First-principles data

1. Cd1 Ga1 Sb1 Te1 (R3m, No. 160): optB88-vdW E_form -0.2 eV/atom